{"formula": "RuCp2 adsorbed on fluorinated monoclinic HfO2(001), with 7.6 bridging F per nm²", "case": "coverage 0.95 per nm², intact", "xc": "r2SCAN+rVV10", "remark": "one of several forms of this termination; the surface is metastable, as it has a lower form", "deformation energy of the substrate [eV]": 0.17, "ΔE_def of the adsorbate [eV]": 0.05, "ΔE_int of the deformed adsorbate and slab [eV]": -0.98, "nonlocal correlation contribution to the adsorption energy (dispersion) [eV]": -0.46}
{"formula": "adsorbed NH3 on alpha-quartz SiO2(0001), 9.7 geminal SiOH/nm²", "case": "intact molecule, surface coverage 0.70 nm^-2", "xc": "r2SCAN+rVV10", "deformation energy of the substrate [eV]": 0.36, "ΔE_def of the adsorbate [eV]": 0.00, "ΔE_int of the deformed adsorbate and slab [eV]": -0.95, "nonlocal correlation contribution to the adsorption energy (dispersion) [eV]": -0.08, "zero-point vibrational energy difference upon adsorption [eV]": 0.10, "highest harmonic ν̃ of the adsorbate [cm-1]": 3596}
{"formula": "BF3 on Si(110) whose top Si atoms each carry one H", "case": "intact molecule, surface coverage 0.80 nm^-2", "xc": "r2SCAN+rVV10", "deformation energy of the substrate [eV]": 0.01, "ΔE_def of the adsorbate [eV]": 0.01, "ΔE_int of the deformed adsorbate and slab [eV]": -0.22, "nonlocal correlation contribution to the adsorption energy (dispersion) [eV]": -0.11, "zero-point vibrational energy difference upon adsorption [eV]": 0.01, "highest harmonic ν̃ of the adsorbate [cm-1]": 1448}
{"formula": "Ti(OMe)4 adsorbed on amorphous Al2O3 with 7.2 OH per nm²", "case": "intact molecule, surface coverage 0.90 nm^-2", "xc": "r2SCAN+rVV10", "remark": "one small patch, and a learned potential made the glass; the surface is metastable, as it has a lower form", "deformation energy of the substrate [eV]": 0.82, "ΔE_def of the adsorbate [eV]": 0.77, "ΔE_int of the deformed adsorbate and slab [eV]": -3.56, "nonlocal correlation contribution to the adsorption energy (dispersion) [eV]": -0.68}